DFT results

Formula; Symmetry; Case; Method; Remark; Highest phonon wavenumber at q = 0 (without LO–TO splitting) [cm⁻¹]
Sn3SeTe2; P-3m1, trigonal; -; PET-OMAD-S (machine-learned potential); without LO-TO splitting; 136
ordered Zn0.5Hg0.5S; P-4m2, tetragonal; +1.5% strain along [100], no Poisson relaxation; SevenNet-0 (machine-learned potential); without LO-TO splitting; 269
Ba2TiNbO6; P4/mmm; -; SevenNet-l3i5 (machine-learned potential); without LO-TO splitting; 504
CdPbP2; P-4m2, tetragonal; P = 2 GPa; DFT-PBEsol; without LO-TO splitting; 306
Ga2AlAs3; Imm2, orthorhombic; -; PET-OMat-S (machine-learned potential); without LO-TO splitting; 346
ordered Na0.5Li0.5O; P3m1, trigonal; -; SevenNet-l3i5 (machine-learned potential); without LO-TO splitting; 866
SnSi5C6; P3m1, trigonal; -; PET-OMAD-S+D3(BJ) (machine-learned potential); without LO-TO splitting; 921
Mo2ZrN3; P-6m2, hexagonal; -; PET-MAD-S 1.6 (machine-learned potential); without LO-TO splitting; 635